DFT results

Formula	Space group	Theory	Density [g/cm³]	Energy above competing phases [meV/atom]	Cohesive energy [eV/atom]	States at Fermi level [per eV per atom]
Au2 Si2 Th1	No. 139	r²SCAN	11.83	2	5.00	0.30